PBEsol gives VMnAlC (space group #164) (P3m1-type order, 0% pairs of dissimilar atoms) (remark: doubtful: it includes the strain energy of another functional's geometry) a total-energy difference E − E(ordered P-6m2) of -14.91 meV per atom.
GFN1-xTB (tight binding) gives 2H-WSSe (space group P63mc) a total-energy difference E − E(ordered P-6m2) of 3.746 meV per atom.
PBEsol gives WMo3N4 (space group P3m1) (P3m1 order with 6% unlike pairs) (remark: doubtful: it includes the strain energy of another functional's geometry) a total-energy difference E − E(ordered P-6m2) of -16.47 meV per atom.
MACE-MPA-0 (machine-learned potential) predicts that LaIBr (space group #186) (remark: doubtful: it includes the strain energy of another functional's geometry) has a total-energy difference E − E(ordered P-6m2) of -5.985 meV per atom.
LDA predicts that NiCu (space group #59) (remark: doubtful: it includes the strain energy of another functional's geometry) has a total-energy difference E − E(ordered P-6m2) of 10.28 meV per atom.
r2SCAN gives VMo$_2$N$_3$ (space group #194) (remark: doubtful: it includes the strain energy of another functional's geometry) a total-energy difference E − E(ordered P-6m2) of -13.97 meV per atom.
r2SCAN predicts that MoSSe (space group #186) (remark: doubtful: it includes the strain energy of another functional's geometry) has a total-energy difference E − E(ordered P-6m2) of -6.157 meV per atom.
PBEsol predicts that Y2CdSe4 (space group P3m1) (P3m1 order with 50% unlike pairs) has a total-energy difference E − E(ordered P-6m2) of 59.96 meV per atom.
PBE gives WMo2N3 (space group P-3m1) (remark: doubtful: it includes the strain energy of another functional's geometry) a total-energy difference E − E(ordered P-6m2) of -1.597 meV per atom.
LDA gives Mg$_3$ZnO$_4$ (space group #164) (P-3m1-type order, 25% pairs of dissimilar atoms) (remark: doubtful: it includes the strain energy of another functional's geometry) a total-energy difference E − E(ordered P-6m2) of 3.399 meV per atom.
PET-MAD-S 1.6 (machine-learned potential) gives HfNbP$_2$ (space group #164) (P-3m1-type order, 10% pairs of dissimilar atoms) a total-energy difference E − E(ordered P-6m2) of 14.88 meV per atom.
LDA gives Ga$_2$SeS (space group #164) (P-3m1-type order, 17% pairs of dissimilar atoms) (remark: doubtful: it includes the strain energy of another functional's geometry) a total-energy difference E − E(ordered P-6m2) of -0.144 meV per atom.
LDA predicts that FeCo$_3$ (space group #164) (P-3m1-type order, 25% pairs of dissimilar atoms) (remark: doubtful: it includes the strain energy of another functional's geometry) has a total-energy difference E − E(ordered P-6m2) of -0.110 meV per atom.
LDA gives TaNbC$_2$ (space group #40) (remark: doubtful: it includes the strain energy of another functional's geometry) a total-energy difference E − E(ordered P-6m2) of -0.217 meV per atom.
PBEsol gives GeHfO$_4$ (space group #164) (P3m1-type order, 25% pairs of dissimilar atoms) a total-energy difference E − E(ordered P-6m2) of 93.11 meV per atom.
PET-OMat-S (machine-learned potential) predicts that Nb$_4$CN$_3$ (space group #156) (P3m1-type order, 12% pairs of dissimilar atoms) has a total-energy difference E − E(ordered P-6m2) of -26.41 meV per atom.
r2SCAN gives HfMo$_2$N$_3$ (space group #164) (remark: doubtful: it includes the strain energy of another functional's geometry) a total-energy difference E − E(ordered P-6m2) of -13.33 meV per atom.
EAM (force field) predicts that CoAg (space group #51) has a total-energy difference E − E(ordered P-6m2) of -20.41 meV per atom.